According to r²SCAN, LaMg2InSi [I4mm, tetragonal] has an elastic tensor component C11 of 93.4 GPa, an elastic tensor component C12 of 40.2 GPa, an elastic tensor component C13 of 42.5 GPa, an elastic tensor component C33 of 90.3 GPa, an elastic tensor component C44 of 39.7 GPa and an elastic tensor component C66 of 45.2 GPa.
At the r²SCAN level, ScMnCu4Zn2 [P4/mmm] shows a magnitude of e²qQ/h at the Mn site of 8.72 MHz, a highest nuclear quadrupole resonance frequency of manganese of 2.62 MHz, a Cu-site V_zz of 1.06 ×10²¹ V/m², an asymmetry parameter η of the Cu EFG tensor of 0.61, a magnitude of e²qQ/h at the Cu site of 5.62 MHz and a highest nuclear quadrupole resonance frequency of copper of 2.98 MHz.
At the r²SCAN level, MnRh2Ir8 [C2/m, monoclinic] shows a magnetization of 0.16 T and a spin polarization ratio at the Fermi level of 4 %.
According to r²SCAN, Hf4Ir3Zn [I4/mmm, tetragonal] has a magnitude of e²qQ/h at the Zn site of 7.07 MHz and a highest nuclear quadrupole resonance frequency of zinc of 2.12 MHz.
At the r²SCAN level, Pa2AsN2 [P-3m1, trigonal] shows a DOS at E_F with SOC of 0.46 per eV per atom.
According to r2SCAN+rVV10, Li2HgGeSe4 [I-42m, tetragonal] has a centre of gravity of the occupied Se 4p states with respect to the top of the valence band of -1.74 eV.
According to r²SCAN, HfTaNi6 [P-6m2, hexagonal] has an average interband contribution to Im(ε) in the 800–2500 nm range of 29.
At the r²SCAN level, ErNiGa4 [Cmcm, orthorhombic] shows a shortest Ni–Ga bond length of 2.32 Å, a d_NN(Ga–Ga) of 2.59 Å and a shortest Er–Ga bond length of 2.86 Å.
At the r²SCAN level, the 119Sn Mössbauer parameters of BaIn2Sn9 [R-3m, rhombohedral] shows a mean IS (vs. CaSnO3 or SnO2) of 2.68 mm/s.
At the r²SCAN level, MnIrZn2 [I4/mmm, tetragonal] shows a 3d-projected local density of states at the Fermi level per eV per manganese atom of 0.26, a 5d-projected local density of states at the Fermi level per eV per iridium atom of 0.43 and a 3d-projected local density of states at the Fermi level per eV per zinc atom of 0.009.
At the r²SCAN level, In2SnSiP4 [Fmm2, orthorhombic] shows a CIE L* of 68, a redness (a*) of 2, a b* (CIELAB color) of -2 and a CIELAB chroma C* of 3.
At the r2SCAN+U+rVV10 shifted to the HSE06 gap level, Rb2VCl4F2 [C2/m, monoclinic] shows a refractive index for 589 nm light polarised at an angle of 9° to the a-axis of 1.69, a refractive index n_b at 589 nm of 1.80 and a refractive index n for 589 nm light polarised almost normal to the a–b plane of 1.81.
At the r²SCAN level, CrMnP [P-62m, hexagonal] shows a magnetization of 0.025 T and a spin polarization ratio at the Fermi level of 65 %.
According to r²SCAN, SrYAgS3 [Cmcm, orthorhombic] has an Ag-site V_zz of 3.68 ×10²¹ V/m², an asymmetry parameter η of the Ag EFG tensor of 0.50, a Sr-site V_zz of -2.02 ×10²¹ V/m², an asymmetry parameter η of the Sr EFG tensor of 0.96, a magnitude of e²qQ/h at the Sr site of 14.9 MHz and a highest nuclear quadrupole resonance frequency of strontium of 2.29 MHz.
At the r2SCAN+rVV10 level, RbCeMnS3 [Cmcm] shows a Rb-site V_zz of -0.73 ×10²¹ V/m², an asymmetry parameter η of the Rb EFG tensor of 0.83, a magnitude of e²qQ/h at the Rb site of 2.36 MHz, a highest nuclear quadrupole resonance frequency of rubidium of 1.31 MHz, a Mn-site V_zz of -3.98 ×10²¹ V/m² and an asymmetry parameter η of the Mn EFG tensor of 0.38.
At the HSE06 level, MgMnI4 [R-3m, rhombohedral] shows a calculated smallest direct gap of 4.10 eV and a calculated fundamental gap including spin–orbit effects of 2.97 eV.